r2SCAN meta-GGA run on tetragonal Ca1 N2 Ti1 (P4/nmm) finished: net spin moment = 0.00 Bohr magnetons per atom
r2SCAN+rVV10 run on PbCu2S2 (Pnma) finished: net spin moment = 0.00 Bohr magnetons per atom